Simulation summary

At the HSE06 level, Br on O's site in anatase TiO2 in I41/amd shows a Br–O nearest-neighbour bond length for charge +5 of 1.95 Å and an off-center distance of the Br dopant, charge state +5 of 2.72 Å.

At the HSE06 level, a substitutional Br impurity at the O site in B-niobium pentoxide in #15 (on the 4e site with 2 Nb neighbours at a mean 1.93 Å) shows a Br–O nearest-neighbour bond length for charge +7 of 1.67 Å, an off-center distance of the Br dopant, charge state +7 of 2.19 Å, a Br–Nb nearest-neighbour bond length for charge +1 of 2.55 Å, an off-center distance of the Br dopant, charge state +1 of 0.63 Å, a Br–Nb nearest-neighbour bond length for charge 0 of 2.51 Å and an off-center distance of the Br dopant, charge state 0 of 0.68 Å.